{"formula": "Na₈P₈O₂₄·6H₂O", "sg": "No. 2", "xc": "r2SCAN", "K/G": 1.82, "v_l [km s⁻¹]": 5.13, "transverse sound velocity [km s⁻¹]": 2.89, "average speed of sound [km s⁻¹]": 3.21, "Debye temperature (Θ_D) [K]": 418, "κ_min [W/(m K)]": 1.2}